Computed values

[DFT (r2SCAN)] Y2Rh3Si (space group P63/mmc): lattice constant a = 5.536 Å, lattice constant c = 7.780 Å, density = 8.277 g/cm³, mean distance to the nearest neighbour = 2.640 Å, shortest distance between two atoms = 2.513 Å
[DFT (r2SCAN)] PdAuO2 (space group P63/mmc), In substituting for Au, 1 in 8: lattice constant a = 3.238 Å, lattice constant c = 12.07 Å, mean distance from the doped site to its 2 nearest neighbours = 2.101 Å, change in volume per atom = 1.111 %
[DFT (r2SCAN)] Ga₃ZnAu₄Y₂ (space group #21), Ni replacing Au (site 2 of 3), 1/12 substitution: lattice constant a = 6.060 Å, lattice constant b = 6.033 Å, lattice constant c = 10.52 Å, mean distance from the doped site to its 4 nearest neighbours = 2.390 Å, change in volume per atom = -1.520 %
[DFT (PBEsol)] Zn₃Pd₂Ce (space group #191), Ni replacing Zn, 1/18 substitution: lattice constant a = 5.214 Å, lattice constant c = 4.309 Å, mean distance from the doped site to its 8 nearest neighbours = 2.586 Å, change in volume per atom = -0.663 %
[DFT (r2SCAN)] Sn₂Mg₂Sr (space group #129): lattice constant a = 4.790 Å, lattice constant c = 12.17 Å, density = 4.445 g/cm³, mean distance to the nearest neighbour = 2.996 Å, shortest distance between two atoms = 2.751 Å
[DFT (r2SCAN)] B11 AgTi, Sb replacing Ti, 1/16 substitution: lattice constant a = 2.894 Å, lattice constant c = 8.249 Å, mean distance from the doped site to its 12 nearest neighbours = 2.914 Å, change in volume per atom = 0.783 %
[DFT (r2SCAN)] Ni₄MgP₂ (space group #136), Al replacing Mg, 1/4 substitution: lattice constant a = 6.996 Å, lattice constant c = 3.432 Å, mean distance from the doped site to its 14 nearest neighbours = 2.812 Å, change in volume per atom = -0.213 %
[r²SCAN+D3(BJ)] O1-NiO2 (space group P-3m1), Zn substituting for Ni, 11.1% Zn: lattice constant a = 2.797 Å, lattice constant c = 4.359 Å, mean distance from the doped site to its 6 nearest neighbours = 1.960 Å, change in volume per atom = 0.918 %
[DFT (r2SCAN)] KClF₆ (space group #148): lattice constant a = 7.347 Å, lattice constant c = 7.077 Å
[DFT (r2SCAN)] Pt2Al (space group I4/mmm): lattice constant a = 2.849 Å, lattice constant c = 10.78 Å
[DFT (PBEsol)] Ni₃PtCo (space group #107): lattice constant a = 2.577 Å, lattice constant c = 17.30 Å, density = 12.44 g/cm³, mean distance to the nearest neighbour = 2.469 Å, shortest distance between two atoms = 2.433 Å
[DFT (r2SCAN)] Co₈Nb₂TaTi (space group #156), Fe replacing Co (site 4 of 4), 1/24 substitution (remark: doubtful): lattice constant a = 4.786 Å, lattice constant c = 7.788 Å, mean distance from the doped site to its 6 nearest neighbours = 2.390 Å, change in volume per atom = 0.310 %
[DFT (r2SCAN)] Co₃Ru₃Ta₂ (space group #25), Ga replacing Co (site 1 of 2), 1/12 substitution: lattice constant a = 3.716 Å, lattice constant b = 5.371 Å, lattice constant c = 5.338 Å, mean distance from the doped site to its 12 nearest neighbours = 2.680 Å, change in volume per atom = 0.891 %
[DFT (r2SCAN)] Na2LaYSe4 (space group P2/m), Br substituting for Se (next to 1 La, 3 Na and 2 Y), 1 in 16: lattice constant a = 7.362 Å, lattice constant b = 4.241 Å, lattice constant c = 7.347 Å, mean distance from the doped site to its 6 nearest neighbours = 3.126 Å, change in volume per atom = -0.244 %
[DFT (r2SCAN)] MoFeO₄ (space group #216): lattice constant a = 8.479 Å
[DFT (r2SCAN)] In₃FeSc₄ (space group #123): lattice constant a = 3.251 Å, lattice constant c = 15.85 Å, density = 5.751 g/cm³, mean distance to the nearest neighbour = 2.991 Å, mean distance from In to its 14 nearest neighbours = 3.298 Å